Calculated properties

Ga-site Hf paired with a Ga vacancy in β-Ga2O3 in No. 12 (charge -1, spin 1/2, on the Ga site with 4 O at a mean 1.84 Å and the Ga site with 4 O at a mean 1.84 Å, about Cs symmetry, nucleus: Ga with 4 O at 1.83 to 1.86 Å, 3.27 Å from the atom with the most spin, mean of 2 alike) was studied in DD-PBE0 on HSE06 geometries (remark: this charge is never the stable one), where its e²qQ/h for ⁶⁹Ga equals 13.7 MHz and its spin density integrated over the atom's Voronoi cell equals -0.001 electrons.
Ga-site Mg paired with Ga-site Mn in wurtzite GaN (charge +1, spin 1, about Cs symmetry, nucleus: Ga with 4 N at 1.93 to 2.02 Å, 3.2 Å from the atom with the most spin, mean of 2 alike) was studied in r2SCAN on HSE06 geometries, where its e²qQ/h for ⁶⁹Ga equals 25.8 MHz and its spin density integrated over the atom's Voronoi cell equals 0.011 electrons.